Calculated properties

r2SCAN on r2SCAN+rVV10 geometries gives an m-HfO2 (111) slab in vacuum (P21/c, 6 cation layers) (bare, doped with 2 N for O and 1 O vacancy per 49 Å² cell, dopants in the second cation layer) (remark: not checked against measurements; includes a lasting rearrangement of the host; includes a move of the O vacancy to the surface) a solution energy with NH3 consumed and H2O released of 2.944 eV per N and an E_vac offset change vs. undoped film (dopant-side face − far face) of -0.78 eV.